Crystal; Space group; Functional; Result
YAlO2S; P4mm; LMBJ; theoretical Eg (direct) 4.851 eV
Al4N2PAs; I-42m; PBEsol; mean atomic volume 15.2 Å3/atom